Computed values

non-crystalline InGaZnO4 formed by cooling at 3 kelvin per picosecond, O atom (of a hydroxyl; neighbours In at 2.19 Å (which has 6 O), In at 2.20 Å (5 O), In at 2.29 Å (5 O); H at 0.997 Å; 1.0 Å from the defect) at interstitial H (charge +1; as a hydroxyl; nearest metals In at 2.5 Å, In at 2.7 Å, In at 2.7 Å, Zn at 2.7 Å and Ga at 2.7 Å), 1 eV broadening, energy scale calibrated to ZnO's measured peak
functional: LAK with a full core hole on r2SCAN geometries
remark: such values missed their lab check; a learned potential made the glass
rising-edge energy at 0.25 Mb in the O K-edge absorption spectrum: 533.70 eV
centroid energy of the O K-edge absorption spectrum between 528 and 548 eV: 539.32 eV
photon energy of the 1st of 2 absorption maxima at the oxygen K edge: 536.3 eV
photon energy of O K-edge absorption peak 2 of 2: 538.9 eV

Ru(s) (space group P63/mmc), etch reaction Ru(s) + 2 HCOOH(g) → Ru(HCOO)2(g) + H2(g)
functional: rev-vdW-DF2//r2SCAN+rVV10
remark: only r2SCAN+rVV10 has a lab check's verdict
overall reaction energy, normalised to the number of atoms removed: 3.77 eV

RuO4 adsorbed on bare α-quartz SiO2(0001), closed by siloxane bridges, coverage 0.70 per nm², intact
functional: ωB97M-V//r2SCAN+rVV10
remark: not checked against measurements
adsorption energy (negative if bound): -0.34 eV

reaction Ti(N(CH3)2)3(Cp)* → Ti(N(CH3)2)2(Cp)* + N(CH3)2* on N/Ti-terminated TiN(100)
functional: optB88-vdW//rev-vdW-DF2
remark: this method puts whole depositions too far uphill
ΔrE for separately adsorbed species: -1.63 eV

isolated neutral C–In atom pair, lowest electronic state found, relative to the separate atoms
functional: scalar-relativistic r2SCAN
remark: not checked against measurements
E_int at R = 0.45 Å: 843.8 eV
E_int at R = 0.5 Å: 630.8 eV
E_int at R = 0.6 Å: 354.8 eV
E_int at R = 0.7 Å: 204.2 eV
E_int at R = 0.8 Å: 122.2 eV
E_int at R = 0.9 Å: 75.76 eV

dissociation of adsorbed CH3CH(CH3)NCCHNC(CH)CH3 into adsorbed CH3CH(CH3)NCCHNC(C)CH3 and H on the Al/Co-terminated CoAl(110) surface
functional: harmonic transition-state theory on rev-vdW-DF2
remark: this method missed its lab check on barriers
log10 of the backward rate constant in site⁻¹ s⁻¹ at 300 °C and unit coverages: 6.0

a free-standing (111) film of 5 cation layers cut from polar orthorhombic (Pca21) HfO2, polar axis c, with 2 × (OH⁻ added on the positive face and H⁺ added on the negative face) per 45 Å² cell
functional: one-shot HSE06 on r2SCAN+rVV10 orbitals and geometries
remark: not checked against measurements
relative energy of the parent bulk polymorph, referenced to bulk monoclinic P21/c: 71.9 meV per cation

corundum (Al2O3), In incorporated on the Al sublattice (In_Al), charge -2, In relaxed off the site, no free-carrier scattering, 1e20 defects/cm³
functional: r2SCAN + T-matrix and Boltzmann transport
remark: this method missed its lab check on dopants that give free carriers; the defect's scattering is probably a little low
mode-averaged phonon-defect scattering rate at ν = 2 THz: 3.5 ns⁻¹
mode-averaged phonon-defect scattering rate at ν = 3 THz: 120 ns⁻¹
mode-averaged phonon-defect scattering rate at ν = 4 THz: 380 ns⁻¹
mode-averaged phonon-defect scattering rate at ν = 6 THz: 180 ns⁻¹
mode-averaged phonon-defect scattering rate at ν = 8 THz: 220 ns⁻¹
mode-averaged phonon-defect scattering rate at ν = 12 THz: 270 ns⁻¹

amorphous multicomponent oxide with In, Ga and Zn cations in a mole ratio of 10:1:1, O atom (bonded to 2 In and 1 Ga; 2.36 Å from the defect) at an O vacancy holding one H (charge +1; as H on metal; the missing O was bonded to 2 In, 1 Ga and 1 Zn; nearest metals In at 2.1 Å, Zn at 2.2 Å, In at 2.2 Å, Ga at 2.4 Å and In at 3.6 Å)
functional: r2SCAN
remark: not checked against measurements; a learned potential made the glass; without the cell's charged background, about 0.2 eV higher per unit of positive charge; with the core hole its sign may differ
initial-state chemical shift of the O 1s binding energy from its mean in the defect-free film: 0.17 eV
O 1s binding energy shift without final-state effects, relative to the same atom in the absence of the defect: 0.53 eV

one-monolayer-thick SnS nanosheet adopting the SnS structure type, at +4% strain along the armchair axis with the other axis held, in a form with no polar shift, on the polar form's lattice
functional: r2SCAN+rVV10
remark: not checked against measurements
relative energy E_rel with the polar configuration as reference: 244.81 meV per 4-atom cell

isolated neutral Si–Sc atom pair, lowest electronic state found, spin-unrestricted
functional: scalar-relativistic r2SCAN
net number of unpaired spins at a separation of 0.45 Å: 1
net number of unpaired spins at a separation of 0.5 Å: 1
net number of unpaired spins at a separation of 0.6 Å: 1
net number of unpaired spins at a separation of 0.7 Å: 1
net number of unpaired spins at a separation of 0.8 Å: 5
net number of unpaired spins at a separation of 0.9 Å: 5

the reaction 3 MoI4(g) + 1/2 Si2Cl6(g) + 3/2 H2(g) → Mo3Si(s) + 6 I2(g) + 3 HCl(g)
functional: ωB97M(2) with measured sublimation enthalpies and rev-vdW-DF2's formation energy of the solid
remark: the same calculation in ωB97M-V missed its lab check
reaction enthalpy at 298 K: 3.10 eV

P6_3mc GaN with a substitutional Cd_Ga concentration of 9.2×10²⁰ cm⁻³ (2.08% of Ga sites), periodic array of neutral dopants, at the undoped r2SCAN lattice, no spin-orbit coupling
functional: r2SCAN
remark: the same calculation in HSE06 missed its lab check
computed host band gap change from the same number of free holes alone (jellium countercharge, no dopant atoms): 0.022 eV
increase in the optical gap ΔEg,opt (undoped host, equal hole density in jellium): 0.250 eV
hole optical mass in the jellium-doped pure host at equal carrier density: 1.46 m_e
unscreened plasma frequency ħω_p (undoped host, same hole density, compensating jellium): 0.929 eV

an isolated pair of neutral H and Cr atoms, lowest electronic state found, spin-unrestricted
functional: scalar-relativistic r2SCAN
net number of unpaired spins at a separation of 0.6 Å: 5
net number of unpaired spins at a separation of 0.7 Å: 5
net number of unpaired spins at a separation of 0.8 Å: 5
net number of unpaired spins at a separation of 0.9 Å: 5
net number of unpaired spins at a separation of 1 Å: 5
net number of unpaired spins at a separation of 1.1 Å: 5

In-substituted ZnO (P63mc, Zn-site dopant fraction 2.78%, dopant concentration 1.2×10²¹ cm⁻³), periodic array of neutral dopants, at the undoped r2SCAN lattice, no spin-orbit coupling
functional: r2SCAN
remark: the same calculation in HSE06 missed its lab check
optical effective mass along the c axis (undoped host, rigid bands, same electron concentration): 0.457 m_e
optical effective mass perpendicular to the c axis (undoped host, rigid bands, same electron concentration): 0.477 m_e

wurtzite-structure AlN containing 8.33 at.% calcium and 8.33 at.% tin relative to total cations, stress-free, one quasi-random Al40Ca4Sn4N48 cell
functional: r2SCAN+rVV10
density ρ: 3.682 g/cm^3
effective polar phonon frequency normal to the c axis: 616 cm⁻¹
effective frequency of polar phonons polarized along c: 553 cm⁻¹

gas-phase reaction AlH2Cl → AlHCl + H
functional: r2SCAN-D4//PBE0-D3(BJ)
remark: not checked against measurements
enthalpy of bond dissociation at 298 K: 333.7 kJ mol⁻¹

gas-phase addition pathway from MoO2Br2 + Si2H6 to MoO(SiH3O)(SiH3)Br2
functional: ωB97M-V//ωB97X-D3(BJ)
remark: not checked against measurements
298 K reaction enthalpy: -76.6 kJ mol⁻¹
molar Gibbs energy change on reaction at 100 °C and a pressure of 1 bar: -18.3 kJ mol⁻¹
molar Gibbs energy change on reaction at 200 °C and a pressure of 1 bar: -1.8 kJ mol⁻¹
molar Gibbs energy change on reaction at 300 °C and a pressure of 1 bar: 14.7 kJ mol⁻¹
molar Gibbs energy change on reaction at 400 °C and a pressure of 1 bar: 31.0 kJ mol⁻¹

the gas-phase dissociative electron attachment e⁻ + SiMe3(NHtBu) → SiMe2(NHtBu) + CH3⁻
functional: ωB97M-V//ωB97X-D3(BJ)
remark: not checked against measurements
thermochemical threshold Eth(0 K): 3.92 eV

gas-phase reaction CO2 → CO + O
functional: a collision-limit estimate on ωB97M-V//PBE0-D3(BJ) with Lindemann falloff
remark: not checked against measurements; the products need a change of spin
log₁₀ kub (s⁻¹), upper bound at T = 300 °C and p(N2) = 100 Pa: -37.5

gas-phase reaction GaCl2(NEt2) → GaHCl2 + EtN=CHMe
functional: PBE0-D3(BJ)
remark: not checked against measurements
single-step barrier height in enthalpy at 298 K: 155.7 kJ mol⁻¹
one-step activation entropy at 298 K and 1 bar: -10 J/(mol K)

isolated slab with 12 metal-atom layers built from bulk ferroelectric Pca21 Hf0.5Zr0.5O2 in the (101) orientation, polar axis c, Hf and Zr in alternate planes, 1×2 cell, with 1 × (O²⁻ added on the positive face and O²⁻ taken off on the negative face) per 74 Å² cell
functional: one-shot HSE06 on r2SCAN+rVV10 orbitals and geometries
remark: this method missed its lab check; the k-mesh can miss a band edge
bulk-based ionization potential (IP) of the positive polar face: 7.94 eV
ionization energy from the bulk VBM at the negative polar surface: 6.99 eV

isolated Si atom on suspended monolayer h-BN with one N monovacancy, the relaxed defect's two sides differ, and one is called the upper
functional: transition-state theory on HSE06-D3(BJ) on r2SCAN+rVV10 geometries
remark: not checked against measurements; only between two bound sites, not for getting free; leaving the opening costs more; rough, by a factor of ten or more; no tunnelling
log10 of the rate of crossing the barrier through the sheet in s⁻¹ (from where it lands from above, 25 °C): -32.4
log10 of the rate of crossing the barrier through the sheet in s⁻¹ (from where it lands from above, 400 °C): -7.3

an extra Na atom in hydrogenated amorphous silicon carbonitride (SiCN:H) with 21% H, charge +1, mean over cells
functional: r2SCAN
remark: not checked against measurements; the glass is a bond-switching model; the guest binds to a flaw of the glass in some cells
ΔE‡ for 10 Å migration from the lowest-energy site: 1.65 eV